Calculations on ordered Ga₀.₅Al₀.₅As₀.₅Sb₀.₅ (P3m1, #156) (+0.8% equibiaxial strain in (0001)) with PET-OMat-S (machine-learned potential) yield an energy relative to the unstrained cell of 1.304 meV/atom and a mean in-plane stress, positive in tension of 0.971 GPa. Calculations on cubic barium titanium oxide (+1.5% equibiaxial strain in (110)) with GGA-PBEsol yield an energy relative to the unstrained cell of 6.206 meV/atom and a mean in-plane stress, positive in tension of 5.363 GPa. Calculations on AlGa₂In₃P₆ (Cm, #8) ([100] axis strained uniaxially by +1%) with GFN1-xTB (tight binding) yield an energy relative to the unstrained cell of 0.779 meV/atom and a uniaxial stress, positive in tension of 1.038 GPa. With PET-OMat-S (machine-learned potential), we obtain for NiCoB (Ima2, #46) (+0.8% equibiaxial strain in (001)) an energy relative to the unstrained cell of 1.301 meV/atom and a mean in-plane stress, positive in tension of 2.976 GPa.